Compound	Space group	System	Functional	Theoretical VBM–CBM gap [eV]
lead zirconium tin oxide (Pb<sub>3</sub>Zr<sub>2</sub>SnO<sub>9</sub>)	No. 123	P = 4 GPa	HSE06@PBE	3.71